Computed values

Within PW6B95-D3(BJ)//ωB97X-D3(BJ), the homogeneous gas-phase silylation step Zn(C2H5)2 + Si2Cl6 → Zn(SiCl3)(C2H5) + SiCl3CH2CH3 (remark: not checked against measurements) is found to have a ΔH_rxn at 298 K of -79.3 kJ/mol. Within GGA-PBEsol, the band of the O-H stretch of hydrogen-bonded OH bonded to In and Zn (one mode per cell) at the reacting site after the step O-H* + O-AlMe2* → (O)2AlMe* + CH4 (earlier: AlMe3 monomer binds at O-H and loses Me as CH4) on a-InGaZnO4 surface at a coverage of 6.9 OH/nm² (cell area 1.2 nm²) (remark: one small patch, and a learned potential made the glass; another conformer than in r2SCAN+rVV10; the product may have lower forms) is found to have a mean length of the bonds involved in the stretch of 0.990 Å. O interstitial at the As-core 90° Shockley partial dislocation in GaAs (space group F-43m, no. 216) (Burgers vector 1/6⟨112⟩, line along ⟨110⟩, glide plane (111), core structure: glide set, with the double-period reconstruction, one defect per 16.0 Å of line) was studied in r2SCAN meta-GGA (remark: not checked against measurements), where its Fermi level above the bulk VBM at which the defect at the core changes between charge states 0 and -2 equals 0.49 eV and its Fermi level above the bulk VBM at which the defect at the core changes between charge states -2 and -3 equals 0.73 eV. Sb on Nb's site in NbN (space group P-6m2) was studied in optB86b-vdW on r2SCAN geometries (remark: not checked against measurements), where its heat of solution of antimony (references: bulk Sb and bulk Nb) equals 5.46 eV. Within rev-vdW-DF2, an ordered monolayer of the thiol C11H22S (R-SH → RS* + ½ H2, R = undec-10-enyl) on unmodified cobalt (0001) (5.44 molecules per square nanometre, with 2 in the computational cell) (remark: not checked against measurements) is found to have a reaction energy per molecule relative to the uncoated surface and gas-phase molecules (negative = favorable) of -2.52 eV, a ΔE_rxn per unit area (vs uncoated surface + gas, negative if exothermic) of -13.7 eV/nm² and a substrate work function before coating of 5.23 eV. The etch step *AlF3 + *O + HF(g) + HF(g) → *AlF3-F + *O-H + HF(g), where F is shared with Al (HF splitting its H-F bond over AlF3 and O, with a second HF as the proton's relay) on fluorinated α-Al2O3(1-102), with 8.2 terminal F and 8.2 bridging F per nm² (1.22 nm² surface cell) was studied in RPBE//r2SCAN+rVV10 (remark: not checked against measurements; the surface is metastable, as it has a lower form), where its ΔE_rxn (separated reactants → separated products) equals -0.78 eV. Within r2SCAN with semicore states, an O atom (bonded to 2 In and 2 Zn at 1.99 to 2.18 Å) in amorphous In-Zn mixed oxide with a molar In-to-Zn ratio of 1:2 (sample 6, generated by quenching, no defect introduced) (remark: such values missed their lab check; a learned potential made the glass) is found to have a nuclear quadrupole coupling constant C_Q of ¹⁷O of 2.75 MHz. Within r2SCAN+rVV10, WF6 adsorbed on a bare InAs(110) slab (molecular adsorption, coverage 0.64 nm⁻²) is found to have a net Bader charge of the adsorbate of -0.57 e and a vacuum level shift upon adsorption of 0.45 eV. Within DD-r2SCAN, Zn_{Ga} in monoclinic Ga2O3 (Ga site type: 4 × O at mean 1.84 Å, spin polarization 2 μB at q = +1 and 1 μB at q = 0, metastable minimum used for q = 0) (remark: such values missed their lab check) is found to have an emission linewidth at 0 K for electron capture by the +1 charge state of 0.61 eV. Bi_{Sn} in tetragonal rutile SnO2 (total magnetization (μB): 0 for q = +1, 1 for q = 0) was studied in HISS, where its mass-weighted lattice relaxation ΔQ between the +1 and 0 charge states equals 1.46 amu^½ Å and its maximum displacement of any atom between the q = +1 and q = 0 geometries equals 0.11 Å. Within r2SCAN on HSE06 geometries, Mg on Hf's site next to Ti on Hf's site in monoclinic HfO2 (space group P21/c) (charge -1, spin 1/2, about C1 symmetry, nucleus: Hf with 7 O at 2.05 to 2.23 Å, 2.23 Å from the atom with the most spin) (remark: this charge is never the stable one) is found to have an integrated spin magnetization in the atom's Voronoi volume of -0.012 electrons. Be_{Si} in 3C-SiC (space group F-43m, no. 216) (total magnetization (μB): 1 for q = -1, 0 for q = -2) was studied in r2SCAN meta-GGA (remark: such barriers missed their lab check, and real ones can be far lower), where its classical barrier to electron trapping by the defect in charge state -1, from configuration-coordinate curves equals 0.01 eV.